When the reaction BH3(g) → BH2* + H* (dissociative adsorption) at neighbouring atoms of two dimers in one row (bare Ge and bare Ge) on clean Si(001)-2×1 (2.36 nm² cell) is calculated with transition-state theory on r²SCAN+rVV10 (remark: this method missed its lab check on barriers; a higher saddle may lie on the way), the log10(k/s⁻¹) from the adsorbed state at 400 °C is 5.6, the log10(k/s⁻¹) from the adsorbed state at 600 °C is 7.4, the log10(k/s⁻¹) from the adsorbed state at 800 °C is 8.5 and the log10(k/s⁻¹) from the adsorbed state at 1000 °C is 9.3.